Simulation summary

We ran MS2 on ZrIr7 (Fm-3m) and found that its density of states within about 0.2 eV of the Fermi level is 0.723 states/eV per atom. We ran LDA on KCaSn2O6 (Cmmm) and found that its density of states within about 0.2 eV of the Fermi level is 0.638 states/eV per atom. When TiMnPd6 (P4/mmm) (at 10 GPa) is calculated with OFR2, the density of states within about 0.2 eV of the Fermi level is 0.693 states/eV per atom, the spin polarisation near the Fermi level is 16.87 % and the largest spin moment on one atom is 3.915 μB. We ran r²SCAN+rVV10 on Ta4AuC2As (P-6m2) (+1.6% biaxial strain in the (0001) plane) (remark: doubtful: the average over energy may be far from the value at the Fermi level itself, and can even change the other way) and found that its density of states within about 0.2 eV of the Fermi level is 0.290 states/eV per atom. When AgCrZr2 (P4/mmm) (biaxially strained by -1% in the (001) plane) is calculated with r2SCAN, the density of states within about 0.2 eV of the Fermi level is 0.943 states/eV per atom, the mean Fermi velocity is 3.212 10⁵ m/s, the energy relative to the unstrained cell is 1.115 meV/atom and the mean in-plane stress, positive in tension is -1.157 GPa. When AuCu2Te6 (P-31m) (same cell size and shape as Pd2AuTe6) is calculated with PBEsol, the density of states within about 0.2 eV of the Fermi level is 0.511 states/eV per atom. We ran PBEsol on Ni3Pt3Co (Imm2) (same cell size and shape as CoAu3Ni3) and found that its density of states within about 0.2 eV of the Fermi level is 1.407 states/eV per atom, its spin polarisation near the Fermi level is -56.18 % and its largest spin moment on one atom is 1.980 μB. We ran r2SCAN on NiCuRb2Cl6 (P-3m1) (biaxially strained by -1% in the (0001) plane) (remark: doubtful: the average over energy may be far from the value at the Fermi level itself, and can even change the other way) and found that its density of states within about 0.2 eV of the Fermi level is 0.459 states/eV per atom. When AlRh2W (P4/mmm) (biaxially strained by -1% in the (100) plane) is calculated with mTASK, the density of states within about 0.2 eV of the Fermi level is 0.238 states/eV per atom and the mean Fermi velocity is 7.564 10⁵ m/s. We ran WC on WTa2Ge2 (P4/mbm) (+3% (001) biaxial strain, out-of-plane dimension fixed) and found that its density of states within about 0.2 eV of the Fermi level is 0.604 states/eV per atom. When GaAlMn2N (P4/mmm) is calculated with PBEsol (remark: doubtful), the density of states within about 0.2 eV of the Fermi level is 0.706 states/eV per atom. We ran r2SCAN on CoSc (Cmcm) and found that its density of states within about 0.2 eV of the Fermi level is 0.850 states/eV per atom and its mean Fermi velocity is 1.795 10⁵ m/s. We ran MS1 on VSiGe (P3112) and found that its density of states within about 0.2 eV of the Fermi level is 0.563 states/eV per atom. We ran r2SCAN on B2 nickel monoaluminide (Pm-3m) and found that its density of states within about 0.2 eV of the Fermi level is 0.408 states/eV per atom and its mean Fermi velocity is 7.416 10⁵ m/s. We ran PBEsol on Ta4RhFe3 (P4/mmm) and found that its density of states within about 0.2 eV of the Fermi level is 0.902 states/eV per atom, its spin polarisation near the Fermi level is 37.90 %, its shear modulus (Hill average) is 56.02 GPa, its Young's modulus (Hill average) is 155.9 GPa, its elastic constant C11 is 313.1 GPa and its elastic constant C12 is 183.1 GPa. As measured, Cu2DySi2 (I4/mmm) has an ordered moment of 8.3 μB (for Dy). When Cu2DySi2 (I4/mmm) is calculated with PBEsol, the density of states within about 0.2 eV of the Fermi level is 1.611 states/eV per atom, the spin polarisation near the Fermi level is -83.60 % and the largest spin moment on one atom is 4.652 μB.